{"formula": "ordered Mg0.75Cd0.25Te", "sg": "P-43m", "case": "K_{Cd} center, atomically ordered alloy", "xc": "HSE06", "remark": "a lower state may be missing; a further charge may be stable; not checked against measurements", "q_min (lowest stable charge state) [e]": -1}